crystal & case & functional & remark & initial-state O 1s core-level shift (CLS) from the mean O binding energy in the defect-free film [eV] & initial-state O 1s core-level binding energy shift relative to the same atom in the defect-free structure [eV] \\
\hline
amorphous 1:4:1 indium-gallium-zinc oxide & O atom (of a hydroxyl; neighbours Ga at 1.89 Å (which has 4 O), In at 2.35 Å (6 O), Zn at 2.38 Å (5 O); H at 0.970 Å; 0.97 Å from the defect) at interstitial H (charge +1; as a hydroxyl; nearest metals Ga at 2.4 Å, In at 2.7 Å, Ga at 3.0 Å, Zn at 3.1 Å and Ga at 3.4 Å) & DFT (r2SCAN) & not checked against measurements; a learned potential made the glass; without the cell's charged background, about 0.2 eV higher per unit of positive charge; with the core hole its sign may differ & 0.76 & 1.86 \\
amorphous indium-zinc oxide (1:5 In:Zn) & O atom (bonded to 4 Zn; 3.58 Å from the defect) at interstitial H (charge -1; as a hydroxyl; nearest metals Zn at 2.4 Å, Zn at 2.5 Å, Zn at 2.7 Å, Zn at 2.8 Å and In at 2.8 Å) & DFT (r2SCAN) & not checked against measurements; a learned potential made the glass; it may ionize in a larger cell; metals trap two of the electrons, and in HSE06 such forms are almost never as stable as charge +1; includes a lasting rearrangement of the glass; without the cell's charged background, about 0.2 eV higher per unit of positive charge; with the core hole its sign may differ & -0.20 & -0.01 \\
amorphous In-Ga-Zn oxide (In:Ga:Zn = 2:3:1) & O atom (bonded to 1 In and 3 Ga; 3.82 Å from the defect) at an O vacancy (charge +2; the missing O was bonded to 1 In and 2 Ga; nearest metals Ga at 2.2 Å, In at 2.2 Å, Ga at 2.8 Å, Zn at 3.0 Å and In at 3.1 Å) & DFT (r2SCAN) & not checked against measurements; a learned potential made the glass; without the cell's charged background, about 0.2 eV higher per unit of positive charge; with the core hole its sign may differ & 0.31 & 0.34 \\
amorphous 1:3:2 indium-gallium-zinc oxide & O atom (bonded to 1 In, 1 Ga and 2 Zn; 3.02 Å from the defect) at interstitial H (charge -1; as a hydroxyl; nearest metals Ga at 2.4 Å, Ga at 2.7 Å, Ga at 2.7 Å, In at 2.7 Å and In at 2.8 Å) & DFT (r2SCAN) & not checked against measurements; a learned potential made the glass; metals trap two of the electrons, and in HSE06 such forms are almost never as stable as charge +1; without the cell's charged background, about 0.2 eV higher per unit of positive charge; with the core hole its sign may differ & 0.54 & -0.06 \\
glassy In$_2$O$_3$ & O atom (bonded to 3 In; 3.15 Å from the defect) at interstitial H (charge -1; as a hydroxyl; nearest metals In at 2.6 Å, In at 2.7 Å, In at 2.8 Å, In at 2.8 Å and In at 2.9 Å) & DFT (r2SCAN) & not checked against measurements; a learned potential made the glass; metals trap two of the electrons, and in HSE06 such forms are almost never as stable as charge +1; includes a lasting rearrangement of the glass; without the cell's charged background, about 0.2 eV higher per unit of positive charge; with the core hole its sign may differ & -0.17 & 0.11 \\
amorphous indium-gallium oxide (2:1 In:Ga) & O atom (bonded to 3 In and 1 Ga; 3.98 Å from the defect) at interstitial H (charge -1; as a hydroxyl; nearest metals Ga at 2.4 Å, In at 2.6 Å, Ga at 2.8 Å, In at 3.0 Å and In at 3.1 Å) & DFT (r2SCAN) & not checked against measurements; a learned potential made the glass; metals trap two of the electrons, and in HSE06 such forms are almost never as stable as charge +1; without the cell's charged background, about 0.2 eV higher per unit of positive charge; with the core hole its sign may differ & -0.04 & -0.27 \\
amorphous 1:2:1 indium-gallium-zinc oxide & O atom (bonded to 1 In, 2 Ga and 1 Zn; 2.41 Å from the defect) at an O vacancy holding two H (charge 0; as two H on metals; the missing O was bonded to 2 In, 1 Ga and 1 Zn; nearest metals Zn at 2.1 Å, In at 2.2 Å, Ga at 2.3 Å, In at 2.4 Å and In at 3.3 Å) & DFT (r2SCAN) & not checked against measurements; a learned potential made the glass; with the core hole its sign may differ & 0.36 & -0.25 \\
amorphous gallium-zinc oxide (5:1 Ga:Zn) & O atom (bonded to 2 Ga and 1 Zn; 2.70 Å from the defect) at an O vacancy with one H 2.9 Å away (charge -1; as H on metal; the missing O was bonded to 3 Ga; the metals nearest to the vacant site are Ga at 1.5 Å, Ga at 1.6 Å, Ga at 2.1 Å, Ga at 3.1 Å and Ga at 3.5 Å) & DFT (r2SCAN) & not checked against measurements; a learned potential made the glass; metals trap two of the electrons; without the cell's charged background, about 0.2 eV higher per unit of positive charge; with the core hole its sign may differ & -0.45 & -0.49 \\